DFT results

1. ordered Mg0.5Hg0.5S0.75Se0.25 in R3m, No. 160: LDA hole mass (harmonic mean over directions) 0.143 m_e
2. C9H5N in P-1, No. 2: PBEsol+D3 hole mass (harmonic mean over directions) 2.685 m_e